Calculated properties

Ni3In2Se2 (R-3m), Pt substituting for Ni, 1 in 12 / hybrid DFT (HSE06) / substitution energy -0.31 eV